Ba2Ag5Ga5 (space group Amm2) by r²SCAN → mean atoms-in-molecules (AIM) charge on Ba 1.26 e, mean atoms-in-molecules (AIM) charge on Ag -0.48 e, mean atoms-in-molecules (AIM) charge on Ga -0.02 e
orthorhombic BaIrSi (space group Cmce) by r²SCAN → mean atoms-in-molecules (AIM) charge on Ba 1.33 e, mean atoms-in-molecules (AIM) charge on Ir -2.21 e, mean atoms-in-molecules (AIM) charge on Si 0.89 e
Hf2MoPt (space group Fm-3m) by r²SCAN → mean atoms-in-molecules (AIM) charge on Hf 1.50 e, mean atoms-in-molecules (AIM) charge on Mo -0.86 e, mean atoms-in-molecules (AIM) charge on Pt -2.14 e
Cr6CN3 (space group P1) by r²SCAN → mean atoms-in-molecules (AIM) charge on Cr 1.08 e, mean atoms-in-molecules (AIM) charge on C -1.62 e, mean atoms-in-molecules (AIM) charge on N -1.63 e
monoclinic MoO4Zr (space group C2/m) by r2SCAN+U → mean atoms-in-molecules (AIM) charge on Zr 2.71 e, mean atoms-in-molecules (AIM) charge on Mo 2.40 e, mean atoms-in-molecules (AIM) charge on O -1.28 e
BaAu2AsSe4 (space group I222) by r2SCAN+rVV10 → mean atoms-in-molecules (AIM) charge on Ba 1.51 e, mean atoms-in-molecules (AIM) charge on Au -0.05 e, mean atoms-in-molecules (AIM) charge on As 0.59 e, mean atoms-in-molecules (AIM) charge on Se -0.50 e
monoclinic Ba3Bi2S7 (space group C2/m) by r2SCAN+rVV10 → mean atoms-in-molecules (AIM) charge on Ba 1.50 e, mean atoms-in-molecules (AIM) charge on Bi 1.16 e, mean atoms-in-molecules (AIM) charge on S -0.97 e
HfGeO4 (space group I41/amd) by r²SCAN → mean atoms-in-molecules (AIM) charge on Hf 2.81 e, mean atoms-in-molecules (AIM) charge on Ge 2.48 e, mean atoms-in-molecules (AIM) charge on O -1.32 e
OsAl2 (space group I4/mmm) by r²SCAN → mean atoms-in-molecules (AIM) charge on Os -3.94 e, mean atoms-in-molecules (AIM) charge on Al 1.97 e
tetragonal CoLaNP (space group P4/nmm) by r²SCAN → mean atoms-in-molecules (AIM) charge on La 1.75 e, mean atoms-in-molecules (AIM) charge on Co 0.02 e, mean atoms-in-molecules (AIM) charge on P 0.17 e, mean atoms-in-molecules (AIM) charge on N -1.94 e
orthorhombic CaPdSi3Sr (space group Fmmm) by r²SCAN → mean atoms-in-molecules (AIM) charge on Sr 1.37 e, mean atoms-in-molecules (AIM) charge on Ca 1.45 e, mean atoms-in-molecules (AIM) charge on Pd -1.18 e, mean atoms-in-molecules (AIM) charge on Si -0.55 e
tetragonal Ir4La2Si3Zn (space group P-4m2) by r²SCAN → mean atoms-in-molecules (AIM) charge on La 1.63 e, mean atoms-in-molecules (AIM) charge on Ir -1.50 e, mean atoms-in-molecules (AIM) charge on Zn 0.36 e, mean atoms-in-molecules (AIM) charge on Si 0.79 e
hexagonal AlNbNi6 (space group P-6m2) by r²SCAN → mean atoms-in-molecules (AIM) charge on Nb 1.25 e, mean atoms-in-molecules (AIM) charge on Ni -0.55 e, mean atoms-in-molecules (AIM) charge on Al 2.03 e
Sn3SbTe2 (space group Immm) by r2SCAN+rVV10 → mean atoms-in-molecules (AIM) charge on Sn 0.58 e, mean atoms-in-molecules (AIM) charge on Sb -0.47 e, mean atoms-in-molecules (AIM) charge on Te -0.63 e
Sr2Ir3AuGa4 (space group P-4m2) by r²SCAN → mean atoms-in-molecules (AIM) charge on Sr 1.42 e, mean atoms-in-molecules (AIM) charge on Ir -1.28 e, mean atoms-in-molecules (AIM) charge on Au -0.77 e, mean atoms-in-molecules (AIM) charge on Ga 0.44 e
orthorhombic CaInMg (space group Pnma) by r²SCAN → mean atoms-in-molecules (AIM) charge on Ca 1.34 e, mean atoms-in-molecules (AIM) charge on Mg 1.23 e, mean atoms-in-molecules (AIM) charge on In -2.57 e